DFT results

Formula & Symmetry & System & Method & Remark & Formation energy [eV] \\
\hline
ZrCrB & P4/nmm & neutral Zr vacancy, 24-atom cell, from the pure elements & LDA & doubtful: it includes the strain energy of another functional's geometry & 5.26 \\
LiTl$_2$FeF$_6$ & Fm$\bar{3}$m, #225 & neutral iron-site vacancy, relative to the pure elements, supercell of 40 atoms & r2SCAN+rVV10 & doubtful: the cell isn't fully relaxed & 6.88 \\
B5N4P & Imm2 & neutral B vacancy (next to 3 N), 70-atom cell, from the pure elements & HSE06 & doubtful: it includes the strain energy of another functional's geometry & 4.19 \\
Hf$_4$InGeN$_2$ & P$\bar{6}$m2, #187 & neutral nitrogen-site vacancy, relative to the pure elements, supercell of 32 atoms & MACE-MPA-0 (machine-learned potential) & - & 3.76 \\
pyrochlore Ca$_2$Sb$_2$O$_7$ & - & neutral oxygen-site vacancy (next to 4 Ca), relative to the pure elements, supercell of 44 atoms & PBEsol & - & 3.77 \\
La$_6$PtSe$_3$S$_2$ & P$\bar{1}$, #2 & neutral carbon interstitial, relative to the pure elements, supercell of 36 atoms & HSE06 & doubtful: it includes the strain energy of another functional's geometry & 2.12 \\
Ca$_6$MoO$_8$ & Fm$\bar{3}$m, #225 & neutral oxygen-site vacancy (6-fold site), relative to the pure elements, supercell of 30 atoms & GAM & doubtful: it includes the strain energy of another functional's geometry & 6.39 \\
Sc$_3$In$_2$GaN$_6$ & P$\bar{3}$m1, #164 & neutral oxygen interstitial, relative to the pure elements, supercell of 36 atoms & LDA & doubtful: it includes the strain energy of another functional's geometry & -0.92 \\
Ga$_8$N$_7$P & Cm, #8 & neutral gallium-site vacancy (site 5 of 6), relative to the pure elements, supercell of 32 atoms & MACE-MPA-0 (machine-learned potential) & - & 3.87 \\
PtBr$_2$I$_2$ & P$\bar{1}$, #2 & neutral iodine antisite on the bromine site (site 1 of 2), relative to the pure elements, supercell of 30 atoms & r2SCAN+D3(BJ) & - & 0.21 \\
Rb2PdF3Br & Amm2 & neutral Pd vacancy, 28-atom cell, from the pure elements & r²SCAN & - & 3.19 \\
CsLiZrF$_6$ & P312, #149 & neutral oxygen interstitial, relative to the pure elements, supercell of 27 atoms & r²SCAN & - & 2.46 \\